Formula, Symmetry, Method, Longitudinal modulus M passed to AMSET [GPa]
ordered Mg0.4Zn0.6Se0.2S0.8, I-4m2, strained cells' stresses (r2SCAN), 103